crystal  symmetry  system  method  remark  result
BiInSb₂Se₆  Cm  two-dimensional structure, 1L  SCAN+rVV10  doubtful  ionisation energy 5.6 eV
InGa2As2Sb  I-4m2  (100) surface, 6.3 Å film  LDA  doubtful: it includes the strain energy of another functional's geometry  surface energy 0.7 J/m2